Simulation summary

HSE06@PBE predicts that HfSSe (space group P3m1) (+3% shear strain between [0001] and [1-100]) has a theoretical band gap of 1.30 eV.
HSE06@PBE predicts that β-Sn3N4 has a theoretical band gap of 1.30 eV. Experimentally, Sn3N4 (γ, spinel, Fd-3m) has a band gap of 1.55 eV.